Formula; Symmetry; expt.; Method; Result
Th2GeN2; No. 139; -; r2SCAN; "density ρ 8.74 g/cc; energy relative to the most stable decomposition products 98 meV atom⁻¹; cohesive energy Ec 6.49 eV/atom; total density of states (TDOS) at EF 0.61 per eV per atom"
Mg3GaN; No. 221; -; r2SCAN; "density ρ 3.37 g/cc; energy relative to the most stable decomposition products 91 meV atom⁻¹; cohesive energy Ec 3.00 eV/atom; total density of states (TDOS) at EF 0.27 per eV per atom"
TeSe; No. 1; -; optB86b-vdW; "density ρ 5.94 g/cc; energy relative to the most stable decomposition products 5 meV atom⁻¹"
CsBeScSe3; No. 63; -; r2SCAN; "density ρ 4.36 g/cc; energy relative to the most stable decomposition products -36 meV atom⁻¹; cohesive energy Ec 4.26 eV/atom"
Ca2Zn3Pb6; No. 63; -; r2SCAN; "density ρ 8.52 g/cc; energy relative to the most stable decomposition products 116 meV atom⁻¹; cohesive energy Ec 2.51 eV/atom; total density of states (TDOS) at EF 0.28 per eV per atom"
LaMn2P2; I4/mmm; -; r2SCAN; "density ρ 5.57 g/cc; energy relative to the most stable decomposition products 9 meV atom⁻¹; cohesive energy Ec 4.48 eV/atom; total density of states (TDOS) at EF 0.45 per eV per atom"
C6H4P4N2F8; No. 2; -; r2SCAN+D4; "density ρ 1.95 g/cc; energy relative to the most stable decomposition products 214 meV atom⁻¹"
ZrMoN2; No. 62; -; r2SCAN; "density ρ 8.11 g/cc; energy relative to the most stable decomposition products -34 meV atom⁻¹; cohesive energy Ec 6.51 eV/atom; total density of states (TDOS) at EF 0.29 per eV per atom"
disulfur dinitride (S2N2); No. 14; density = 2.22 g/cm³ (288 K); rev-vdW-DF2; "density ρ 2.35 g/cc; energy relative to the most stable decomposition products 674 meV atom⁻¹"
NiZr2N2; No. 139; -; r2SCAN; "density ρ 7.41 g/cc; energy relative to the most stable decomposition products 2 meV atom⁻¹; cohesive energy Ec 6.68 eV/atom; total density of states (TDOS) at EF 0.40 per eV per atom"
Pd5InAs; No. 123; -; r2SCAN; "density ρ 10.60 g/cc; energy relative to the most stable decomposition products -43 meV atom⁻¹; cohesive energy Ec 4.21 eV/atom; total density of states (TDOS) at EF 0.15 per eV per atom"
FePd10B3; No. 225; -; r2SCAN; "density ρ 10.29 g/cc; energy relative to the most stable decomposition products 89 meV atom⁻¹; cohesive energy Ec 4.75 eV/atom; total density of states (TDOS) at EF 0.32 per eV per atom"
CuScSeS; No. 156; -; r2SCAN; "density ρ 4.63 g/cc; energy relative to the most stable decomposition products 15 meV atom⁻¹; cohesive energy Ec 4.72 eV/atom"
Mn3Pd5Sn2; R-3m; -; r2SCAN; "density ρ 9.66 g/cc; energy relative to the most stable decomposition products 15 meV atom⁻¹; cohesive energy Ec 4.19 eV/atom; total density of states (TDOS) at EF 0.41 per eV per atom"
BaSiO3; Pnma; BaSiO3 (orthorhombic, P212121): density = 4.399 g/cm³ (298 K); r2SCAN+rVV10; "density ρ 4.50 g/cc; energy relative to the most stable decomposition products 14 meV atom⁻¹; cohesive energy Ec 6.39 eV/atom"
rhombohedral B13C2; -; B6.5C (alloy, R-3m): density = 2.44 g/cm³ (X-ray); r2SCAN; "density ρ 2.46 g/cc; energy relative to the most stable decomposition products -8 meV atom⁻¹; cohesive energy Ec 6.45 eV/atom; total density of states (TDOS) at EF 0.22 per eV per atom"